First-principles data

Formula & Case & Theory & Remark & BE(F 1s) relative to E_vac of the surface prior to adsorption (single-line experimental calibration) [eV] \\
\hline
a-HfO2 (6.7 F/nm²) & F atom (bonded to C, and to Hf of the surface) of intact adsorbed CHF3, coverage = 0.84/nm2 & PBEsol ΔSCF on r2SCAN+rVV10 geometries & its lab check passed, but had no case like this; one small patch, and a learned potential made the glass; the surface is metastable, as it has a lower form & 694.12 \\